DFT results

formula	space group	functional	result
AcMgGeBr	R-3m	DFT-HSE06	computed layer band gap 1.46 eV
TiBr₃	P-1	DFT-HSE06	computed layer band gap 2.47 eV
CeYC₂Br₂	Cm	r2SCAN+rVV10	computed layer band gap 0.00 eV
CrVS₄	C2	DFT-HSE06	computed layer band gap 0.96 eV
SrSI	C2/m	DFT-HSE06	computed layer band gap 3.75 eV
GaSnICl4	C2/m	DFT-HSE06	computed layer band gap 3.88 eV
SnNb₄Se₈	C2/m	r2SCAN+rVV10	computed layer band gap 0.00 eV
LiY(BH4)4	P-42m	DFT-HSE06	computed layer band gap 7.27 eV
Ag4Te2SeS5	Amm2	r2SCAN+rVV10	computed layer band gap 0.00 eV
KNH2SeO3	P21/c	DFT-HSE06	computed layer band gap 6.01 eV
NiPt₂Se₆	C2/m	r2SCAN+rVV10	computed layer band gap 0.80 eV; computed layer least direct gap 0.89 eV; computed layer band gap with spin-orbit coupling 0.62 eV
CuRe2O8	P-1	DFT-HSE06	computed layer band gap 3.78 eV
Ca2CuO2Br2	I4/mmm	DFT-HSE06	computed layer band gap 3.03 eV
PaOTeBr	R3m	r2SCAN+rVV10	computed layer band gap 0.54 eV; computed layer least direct gap 0.59 eV; computed layer band gap with spin-orbit coupling 0.36 eV
CrTiSe₄	P2/m	r2SCAN+rVV10	computed layer band gap 0.00 eV
SnO	Pca2₁	DFT-HSE06	computed layer band gap 3.53 eV
SrCdSbBr	R-3m	DFT-HSE06	computed layer band gap 1.18 eV
SrBi₂O₄	R-3m	DFT-HSE06	computed layer band gap 3.87 eV
GaOCl	Pmmn	DFT-HSE06	computed layer band gap 5.65 eV
Hf₃TiS₈	R-3m	DFT-HSE06	computed layer band gap 1.61 eV
CrPSe4	C2/m	DFT-HSE06	computed layer band gap 1.38 eV
Zn₂(TeO₃)Cl₂	Pccn	r2SCAN+rVV10	computed layer band gap 4.00 eV; computed layer band gap with spin-orbit coupling 3.94 eV
Sr2MgRh	R3m	r2SCAN+rVV10	computed layer band gap 0.00 eV
AuNbS₃	P2₁/m	DFT-HSE06	computed layer band gap 0.77 eV